a-InZnO (In:Zn = 1:5), Zn atom (bonded to 4 O; 3.61 Å from the defect) at interstitial H (charge -1; as a hydroxyl; nearest metals Zn at 2.5 Å, Zn at 2.6 Å, Zn at 2.6 Å, Zn at 2.7 Å and In at 2.7 Å) / LAK on r2SCAN geometries (remark: such values missed their lab check; a learned potential made the glass; it may ionize in a larger cell; metals trap two of the electrons, and in HSE06 such forms are almost never as stable as charge +1; includes a lasting rearrangement of the glass) / ⁶⁷Zn quadrupole coupling constant (C_Q): 17.3 MHz
a-InZnO (In:Zn = 1:2), Zn atom (bonded to 4 O; to 3 O without the defect; 3.42 Å from the defect) at an O vacancy holding one H (charge +1; as H on metal; the missing O was bonded to 1 In and 3 Zn; nearest metals Zn at 1.9 Å, Zn at 2.0 Å, In at 2.3 Å, Zn at 2.6 Å and Zn at 3.4 Å) / r2SCAN (remark: such values missed their lab check; a learned potential made the glass) / ⁶⁷Zn quadrupole coupling constant (C_Q): 25.5 MHz / asymmetry parameter η of the electric field gradient tensor: 0.26
a-GaZnO (Ga:Zn = 1:1), Zn atom (bonded to 4 O; 3.99 Å from the defect) at interstitial H (charge -1; as H on metal; nearest metals Zn at 1.6 Å, Ga at 2.1 Å, Ga at 2.4 Å, Zn at 3.0 Å and Zn at 3.1 Å) / LAK on r2SCAN geometries (remark: such values missed their lab check; a learned potential made the glass; usually not the lowest form at this charge) / ⁶⁷Zn quadrupole coupling constant (C_Q): -22.3 MHz
a-GaZnO (Ga:Zn = 1:5), Zn atom (neighbours O at 1.86, 2.07 and 2.14 Å; H at 1.61 Å; nearest metal Ga at 2.77 Å; 1.61 Å from the defect) at interstitial H (charge -1; as H on metal; nearest metals Zn at 1.6 Å, Zn at 1.8 Å, Zn at 3.1 Å, Zn at 3.2 Å and Ga at 3.3 Å) / HSE06 on r2SCAN geometries (remark: such values missed their lab check; a learned potential made the glass; usually not the lowest form at this charge; the sign means little, as η is near 1) / ⁶⁷Zn quadrupole coupling constant (C_Q): -29.8 MHz / asymmetry parameter η of the electric field gradient tensor: 0.88